Within LAK on r²SCAN geometries, the 42 Zn atoms in amorphous In-Ga-Zn-O (In:Ga:Zn = 1:3:6) (sample 1, generated by quenching, no defect introduced) (remark: such values missed their lab check; a learned potential made the glass) is found to have a mean absolute ⁶⁷Zn quadrupolar coupling constant C_Q over all sites of 22.8 MHz, a magnitude of the ⁶⁷Zn quadrupole coupling constant C_Q averaged over the 30 atoms with 4 O nearest neighbors of 22.4 MHz and a magnitude of the ⁶⁷Zn quadrupole coupling constant C_Q averaged over the 10 atoms with 5 O nearest neighbors of 18.2 MHz.
Within HSE06 on r²SCAN geometries, the 36 Zn atoms in amorphous In-Ga-Zn-O (In:Ga:Zn = 1:1:2) (sample 1, generated by quenching, no defect introduced) (remark: such values missed their lab check; a learned potential made the glass) is found to have a mean absolute ⁶⁷Zn quadrupolar coupling constant C_Q over all sites of 23.6 MHz, a magnitude of the ⁶⁷Zn quadrupole coupling constant C_Q averaged over the 30 atoms with 4 O nearest neighbors of 22.2 MHz and a magnitude of the ⁶⁷Zn quadrupole coupling constant C_Q averaged over the 4 atoms with 5 O nearest neighbors of 20.4 MHz.
Within HSE06 on r²SCAN geometries, the 24 Zn atoms in amorphous In-Ga-Zn oxide (In:Ga:Zn = 4:2:3) (defect-free, quenched sample 5) (remark: such values missed their lab check; a learned potential made the glass) is found to have a mean absolute ⁶⁷Zn quadrupolar coupling constant C_Q over all sites of 21.4 MHz, a magnitude of the ⁶⁷Zn quadrupole coupling constant C_Q averaged over the 19 atoms with 4 O nearest neighbors of 21.9 MHz and a magnitude of the ⁶⁷Zn quadrupole coupling constant C_Q averaged over the 5 atoms with 5 O nearest neighbors of 19.4 MHz.
Within LAK on r²SCAN geometries, the 36 Zn atoms in amorphous indium zinc oxide with an atomic In:Zn ratio of 1:1 (sample 2, generated by quenching, no defect introduced) (remark: such values missed their lab check; a learned potential made the glass) is found to have a mean absolute ⁶⁷Zn quadrupolar coupling constant C_Q over all sites of 20.3 MHz, a magnitude of the ⁶⁷Zn quadrupole coupling constant C_Q averaged over the 30 atoms with 4 O nearest neighbors of 20.8 MHz and a magnitude of the ⁶⁷Zn quadrupole coupling constant C_Q averaged over the 6 atoms with 5 O nearest neighbors of 17.7 MHz.
Within HSE06 on r²SCAN geometries, the 12 Zn atoms in amorphous In-Ga-Zn-O (In:Ga:Zn = 4:1:1) (sample 4, generated by quenching, no defect introduced) (remark: such values missed their lab check; a learned potential made the glass) is found to have a mean absolute ⁶⁷Zn quadrupolar coupling constant C_Q over all sites of 22.4 MHz, a magnitude of the ⁶⁷Zn quadrupole coupling constant C_Q averaged over the 6 atoms with 4 O nearest neighbors of 24.4 MHz and a magnitude of the ⁶⁷Zn quadrupole coupling constant C_Q averaged over the 6 atoms with 5 O nearest neighbors of 20.4 MHz.
Within LAK on r²SCAN geometries, the 24 Zn atoms in amorphous InGaZnO4 of low density (4.75 g/cm³) (defect-free, quenched sample 3) (remark: such values missed their lab check; a learned potential made the glass) is found to have a mean absolute ⁶⁷Zn quadrupolar coupling constant C_Q over all sites of 25.7 MHz and a magnitude of the ⁶⁷Zn quadrupole coupling constant C_Q averaged over the 22 atoms with 4 O nearest neighbors of 25.3 MHz.
Within LAK on r²SCAN geometries, the 24 Zn atoms in amorphous In-Ga-Zn-O (In:Ga:Zn = 3:1:2) (sample 4, generated by quenching, no defect introduced) (remark: such values missed their lab check; a learned potential made the glass) is found to have a mean absolute ⁶⁷Zn quadrupolar coupling constant C_Q over all sites of 21.2 MHz, a magnitude of the ⁶⁷Zn quadrupole coupling constant C_Q averaged over the 18 atoms with 4 O nearest neighbors of 21.6 MHz and a magnitude of the ⁶⁷Zn quadrupole coupling constant C_Q averaged over the 6 atoms with 5 O nearest neighbors of 20.0 MHz.
Within r²SCAN with semicore states, the 36 Zn atoms in amorphous In-Ga-Zn-O (In:Ga:Zn = 5:1:6) (sample 3, generated by quenching, no defect introduced) (remark: such values missed their lab check; a learned potential made the glass) is found to have a mean absolute ⁶⁷Zn quadrupolar coupling constant C_Q over all sites of 21.3 MHz, a magnitude of the ⁶⁷Zn quadrupole coupling constant C_Q averaged over the 29 atoms with 4 O nearest neighbors of 21.0 MHz and a magnitude of the ⁶⁷Zn quadrupole coupling constant C_Q averaged over the 7 atoms with 5 O nearest neighbors of 22.4 MHz.
Within r²SCAN, the 14 Zn atoms in amorphous In-Ga-Zn-O (In:Ga:Zn = 3:1:1) (sample 2, generated by quenching, no defect introduced) (remark: such values missed their lab check; a learned potential made the glass) is found to have a mean absolute ⁶⁷Zn quadrupolar coupling constant C_Q over all sites of 19.9 MHz, a magnitude of the ⁶⁷Zn quadrupole coupling constant C_Q averaged over the 9 atoms with 4 O nearest neighbors of 19.9 MHz and a magnitude of the ⁶⁷Zn quadrupole coupling constant C_Q averaged over the 5 atoms with 5 O nearest neighbors of 19.8 MHz.
Within r²SCAN with semicore states, the 48 Zn atoms in amorphous In-Ga-Zn-O (In:Ga:Zn = 1:1:4) (sample 2, generated by quenching, no defect introduced) (remark: such values missed their lab check; a learned potential made the glass) is found to have a mean absolute ⁶⁷Zn quadrupolar coupling constant C_Q over all sites of 21.4 MHz, a magnitude of the ⁶⁷Zn quadrupole coupling constant C_Q averaged over the 42 atoms with 4 O nearest neighbors of 22.0 MHz and a magnitude of the ⁶⁷Zn quadrupole coupling constant C_Q averaged over the 6 atoms with 5 O nearest neighbors of 16.8 MHz.
The 60 Zn atoms in amorphous Ga-Zn oxide (Ga:Zn = 1:5) (defect-free, quenched sample 2) was studied in LAK on r²SCAN geometries (remark: such values missed their lab check; a learned potential made the glass), where its mean absolute ⁶⁷Zn quadrupolar coupling constant C_Q over all sites equals 22.8 MHz, its magnitude of the ⁶⁷Zn quadrupole coupling constant C_Q averaged over the 4 atoms with 3 O nearest neighbors equals 54.3 MHz, its magnitude of the ⁶⁷Zn quadrupole coupling constant C_Q averaged over the 50 atoms with 4 O nearest neighbors equals 21.0 MHz and its magnitude of the ⁶⁷Zn quadrupole coupling constant C_Q averaged over the 6 atoms with 5 O nearest neighbors equals 16.8 MHz.
Within LAK on r²SCAN geometries, the 6 Zn atoms in amorphous In-Ga-Zn-O (In:Ga:Zn = 10:1:1) (sample 2, generated by quenching, no defect introduced) (remark: such values missed their lab check; a learned potential made the glass) is found to have a mean absolute ⁶⁷Zn quadrupolar coupling constant C_Q over all sites of 24.0 MHz and a magnitude of the ⁶⁷Zn quadrupole coupling constant C_Q averaged over the 4 atoms with 4 O nearest neighbors of 24.1 MHz.
Within r²SCAN, the 14 Zn atoms in amorphous In-Ga-Zn-O (In:Ga:Zn = 2:2:1) (sample 1, generated by quenching, no defect introduced) (remark: such values missed their lab check; a learned potential made the glass) is found to have a mean absolute ⁶⁷Zn quadrupolar coupling constant C_Q over all sites of 20.9 MHz, a magnitude of the ⁶⁷Zn quadrupole coupling constant C_Q averaged over the 11 atoms with 4 O nearest neighbors of 23.1 MHz and a magnitude of the ⁶⁷Zn quadrupole coupling constant C_Q averaged over the 3 atoms with 5 O nearest neighbors of 12.7 MHz.
Within r²SCAN, the 24 Zn atoms in amorphous In-Ga-Zn oxide (In:Ga:Zn = 1:3:2) (defect-free, quenched sample 2) (remark: such values missed their lab check; a learned potential made the glass) is found to have a mean absolute ⁶⁷Zn quadrupolar coupling constant C_Q over all sites of 22.2 MHz, a magnitude of the ⁶⁷Zn quadrupole coupling constant C_Q averaged over the 19 atoms with 4 O nearest neighbors of 22.7 MHz and a magnitude of the ⁶⁷Zn quadrupole coupling constant C_Q averaged over the 4 atoms with 5 O nearest neighbors of 22.8 MHz.
Within LAK on r²SCAN geometries, the 28 Zn atoms in amorphous In-Ga-Zn-O (In:Ga:Zn = 2:1:2) (sample 1, generated by quenching, no defect introduced) (remark: such values missed their lab check; a learned potential made the glass) is found to have a mean absolute ⁶⁷Zn quadrupolar coupling constant C_Q over all sites of 24.4 MHz, a magnitude of the ⁶⁷Zn quadrupole coupling constant C_Q averaged over the 21 atoms with 4 O nearest neighbors of 23.0 MHz and a magnitude of the ⁶⁷Zn quadrupole coupling constant C_Q averaged over the 6 atoms with 5 O nearest neighbors of 23.8 MHz.
The 18 Zn atoms in amorphous In-Ga-Zn-O (In:Ga:Zn = 2:1:1) (sample 5, generated by quenching, no defect introduced) was studied in LAK on r²SCAN geometries (remark: such values missed their lab check; a learned potential made the glass), where its mean absolute ⁶⁷Zn quadrupolar coupling constant C_Q over all sites equals 20.3 MHz and its magnitude of the ⁶⁷Zn quadrupole coupling constant C_Q averaged over the 16 atoms with 4 O nearest neighbors equals 19.6 MHz.
Within r²SCAN with semicore states, the 24 Zn atoms in amorphous In-Ga-Zn-O (In:Ga:Zn = 5:1:3) (sample 4, generated by quenching, no defect introduced) (remark: such values missed their lab check; a learned potential made the glass) is found to have a mean absolute ⁶⁷Zn quadrupolar coupling constant C_Q over all sites of 22.6 MHz, a magnitude of the ⁶⁷Zn quadrupole coupling constant C_Q averaged over the 21 atoms with 4 O nearest neighbors of 22.4 MHz and a magnitude of the ⁶⁷Zn quadrupole coupling constant C_Q averaged over the 3 atoms with 5 O nearest neighbors of 23.9 MHz.
Within r²SCAN with semicore states, the 18 Zn atoms in amorphous In-Ga-Zn-O (In:Ga:Zn = 1:2:1) (sample 2, generated by quenching, no defect introduced) (remark: such values missed their lab check; a learned potential made the glass) is found to have a mean absolute ⁶⁷Zn quadrupolar coupling constant C_Q over all sites of 22.3 MHz, a magnitude of the ⁶⁷Zn quadrupole coupling constant C_Q averaged over the 11 atoms with 4 O nearest neighbors of 20.8 MHz and a magnitude of the ⁶⁷Zn quadrupole coupling constant C_Q averaged over the 7 atoms with 5 O nearest neighbors of 24.8 MHz.
Within r²SCAN, the 54 Zn atoms in amorphous indium zinc oxide with an atomic In:Zn ratio of 1:3 (sample 4, generated by quenching, no defect introduced) (remark: such values missed their lab check; a learned potential made the glass) is found to have a mean absolute ⁶⁷Zn quadrupolar coupling constant C_Q over all sites of 20.7 MHz, a magnitude of the ⁶⁷Zn quadrupole coupling constant C_Q averaged over the 45 atoms with 4 O nearest neighbors of 20.7 MHz and a magnitude of the ⁶⁷Zn quadrupole coupling constant C_Q averaged over the 8 atoms with 5 O nearest neighbors of 17.3 MHz.
Within r²SCAN, the 24 Zn atoms in amorphous gallium zinc oxide with an atomic Ga:Zn ratio of 2:1 (sample 1, generated by quenching, no defect introduced) (remark: such values missed their lab check; a learned potential made the glass) is found to have a mean absolute ⁶⁷Zn quadrupolar coupling constant C_Q over all sites of 21.9 MHz, a magnitude of the ⁶⁷Zn quadrupole coupling constant C_Q averaged over the 18 atoms with 4 O nearest neighbors of 21.0 MHz and a magnitude of the ⁶⁷Zn quadrupole coupling constant C_Q averaged over the 4 atoms with 5 O nearest neighbors of 20.6 MHz.
The 12 Zn atoms in amorphous In-Ga-Zn oxide (In:Ga:Zn = 2:3:1) (defect-free, quenched sample 2) was studied in r²SCAN with semicore states (remark: such values missed their lab check; a learned potential made the glass), where its mean absolute ⁶⁷Zn quadrupolar coupling constant C_Q over all sites equals 22.4 MHz, its magnitude of the ⁶⁷Zn quadrupole coupling constant C_Q averaged over the 9 atoms with 4 O nearest neighbors equals 21.0 MHz and its magnitude of the ⁶⁷Zn quadrupole coupling constant C_Q averaged over the 3 atoms with 5 O nearest neighbors equals 26.5 MHz.
The 12 Zn atoms in amorphous In-Ga-Zn oxide (In:Ga:Zn = 3:2:1) (defect-free, quenched sample 1) was studied in r²SCAN with semicore states (remark: such values missed their lab check; a learned potential made the glass), where its mean absolute ⁶⁷Zn quadrupolar coupling constant C_Q over all sites equals 21.9 MHz, its magnitude of the ⁶⁷Zn quadrupole coupling constant C_Q averaged over the 8 atoms with 4 O nearest neighbors equals 24.0 MHz and its magnitude of the ⁶⁷Zn quadrupole coupling constant C_Q averaged over the 4 atoms with 5 O nearest neighbors equals 17.8 MHz.